Task: estimate the GGA-PBEsol result for the Ru impurity on the (111) surface of Rh [Fm-3m] (unreconstructed, with the B step (close-packed, with a triangular microfacet), on the vicinal (332) surface with terraces 12.3 Å wide, one Ru per 8.0 Å of step, with Ru in place of a step-edge Rh atom).
Answer: magnetic moment of Ru 0.0 μB

Task: estimate the GGA-PBEsol result for the Ru impurity on the (110) surface of W [Im-3m] (unreconstructed, with the step along [1-11], on the vicinal (5 4 -1) surface with terraces 11.6 Å wide, one Ru per 8.2 Å of step, with Ru in place of a top-layer W atom in the terrace's middle).
Answer: magnetic moment of Ru 0.0 μB